O_i near the a-HfO<sub>2</sub>/a-InGaZn<sub>4</sub>O<sub>7</sub> interface, 1.2 Å from interface 1 in a-HfO<sub>2</sub>, bonded to 2 O for q = +2 and to 2 Hf + 1 Zn for q = -2
functional: r²SCAN
remark: one site in one model; one charge is only metastable; the glass itself may hold the carrier; the defect moves or rebonds away from this site; the same calculation in HSE06 missed its lab check
E<sub>t</sub> − E<sub>v</sub> (+1/0), a-InGaZn<sub>4</sub>O<sub>7</sub>: -0.31 eV

an O vacancy with added H and F near the interface of amorphous Al2O3 on amorphous InGaZn4O7, 0.2 Å into the amorphous Al2O3 from interface 1
functional: TASK
remark: one site in one model; the same calculation in HSE06 missed its lab check
E<sub>t</sub> − E<sub>v</sub> (+2/0), a-InGaZn<sub>4</sub>O<sub>7</sub>: 1.94 eV